Formula & Space group & Theory & Remark & Energy of mixing from Nb3Co3Ge2Si and Ta3Co3Ge2Si in the P-62m structure [meV/atom] \\
\hline
orthorhombic Co3 Ge2 Nb2 Si1 Ta1 & Amm2, No. 38 & revPBE & doubtful: it includes the strain energy of another functional's geometry & -1.198 \\